Simulation summary

Compound; Symmetry; Method; Calculated band gap [eV]; expt.
KBeF3 (potassium trifluoroberyllate); P2_12_12_1, No. 19; HSE06 hybrid DFT; 9.4; -
CrAsO3 (chromium(III) arsenite); P6_322, No. 182; r2SCAN+rVV10; 2.6; -
CoFe4AlO8 (cobalt iron aluminum oxide); R3m, No. 160; r2SCAN+U; 0.5; -
KB2O3F; P321; r2SCAN meta-GGA; 6.2; -
TlAgPb2F6 (thallium silver lead fluoride); P-3m1, No. 164; GGA-PBEsol; 1.7; -
LiHS (lithium hydrosulfide); C2, No. 5; r2SCAN meta-GGA; 4.1; -
CsNaLa2O4 (cesium sodium lanthanum oxide); Pmc2_1, No. 26; r2SCAN+rVV10; 3.3; -
KSb (potassium antimonide); P2_1/c, No. 14; HSE06 hybrid DFT; 1.2; band gap 0.9 eV
Cs2O (caesium oxide); Pa-3, No. 205; GGA-PBE; 1.0; Cs2O (R-3m): band gap 2.1 eV (n-type, approximate)
CuZn2GaTe4; I-42m; HSE06 hybrid DFT; 1.7; -
Ca6Sb3As; R-3c, No. 167; HSE06 hybrid DFT; 0.5; -
CsBaP; F-43m; r2SCAN meta-GGA; 1.2; -
LiLaSnP2 (lithium lanthanum tin phosphide); P2_1/m, No. 11; r2SCAN meta-GGA; 0.2; -
Na2Rh3PdB4; C222; r2SCAN meta-GGA; 0.0; -
intermetallic HfRhBi; F-43m, No. 216; r2SCAN+rVV10; 0.6; -
KCoO2; I-4; r2SCAN+U; 1.3; -